First-principles data

HSEsol run on Ge3La5 in P6_3/mcm finished: formation energy = -0.81 eV/atom
PBE0 run on andradite (Ca3Fe2O12Si3) finished: formation energy = -2.81 eV/atom; vs observed: formation enthalpy = -5775 kJ/mol (andradite, 298 K)